Simulation summary

Crystal & Symmetry & Functional & ΔH_f [eV atom⁻¹] & experimental value \\
\hline
orthorhombic Na2H2P2O7 & #70 & r2SCAN meta-GGA & -2.1 & Na2H2P2O7 (monoclinic): formation enthalpy = -2764 kJ/mol (298 K) \\
monoclinic TlB3O5 & #15 & r2SCAN meta-GGA & -2.3 & - \\
orthorhombic PbHfF6 & #67 & r2SCAN meta-GGA & -3.5 & - \\
orthorhombic Ni4GaGe & #26 & r2SCAN meta-GGA & -0.3 & - \\
trigonal RaGaAlO4 & #150 & r2SCAN meta-GGA & -2.8 & - \\
LaPtAlGe & Cmcm & r2SCAN meta-GGA & -1.1 & - \\
orthorhombic WPd3 & #59 & r2SCAN meta-GGA & 0.0 & - \\
cubic BaCaAgZn & #216 & r2SCAN meta-GGA & -0.2 & - \\
Sr5Ga2Al3Sn & P-6m2 & r2SCAN meta-GGA & -0.5 & - \\
monoclinic Pb4Te2SeS & #10 & r²SCAN+rVV10 & -0.6 & - \\
SrSb6S8I4 & P-1 & r²SCAN+rVV10 & -0.6 & - \\
V3Mo3Ge2 & R32 & r2SCAN meta-GGA & -0.4 & - \\
orthorhombic ZrAtBr2 & #40 & r²SCAN+rVV10 & -1.3 & - \\
tetragonal YRu2B2 & #139 & r2SCAN meta-GGA & -0.6 & - \\
orthorhombic C10H16B2Cl6P2 & #36 & r²SCAN+rVV10 & -0.4 & - \\
Y3NS2 & Immm & r2SCAN meta-GGA & -2.1 & - \\
orthorhombic TiMnGe2 & #55 & r2SCAN meta-GGA & -0.4 & - \\
Cs4AmO6 & R-3c & r2SCAN meta-GGA & -1.8 & - \\
monoclinic Sc2SnPo4 & #12 & r²SCAN+rVV10 & -0.8 & - \\
tetragonal Mn2Pd9Sn & #123 & r2SCAN meta-GGA & -0.4 & - \\
trigonal CoRhSb2 & #164 & r2SCAN meta-GGA & -0.3 & - \\
TiCoGa & R3m & r2SCAN meta-GGA & -0.4 & - \\
Hf2Ti3TaN6 & C2/m & r2SCAN meta-GGA & -1.8 & - \\
monoclinic Pd8PtAl2 & #12 & r2SCAN meta-GGA & -0.5 & - \\
MnCo4Zn2 & Cmmm & r2SCAN meta-GGA & 0.0 & - \\
KBeAmF6 & P21/m & r2SCAN meta-GGA & -3.7 & - \\
tetragonal Rb2KAgF6 & #87 & r2SCAN meta-GGA & -2.3 & - \\
orthorhombic AgSnIrS3 & #63 & r2SCAN meta-GGA & -0.4 & - \\
monoclinic NaTlGe2Cl6 & #15 & r²SCAN+rVV10 & -1.2 & - \\
CsNaPdBi2 & Cmcm & r²SCAN+rVV10 & -0.4 & - \\
rhombohedral Ca2NiPd3 & #166 & r2SCAN meta-GGA & -0.6 & - \\
hexagonal Rb6MoP4 & #186 & r²SCAN+rVV10 & -0.5 & - \\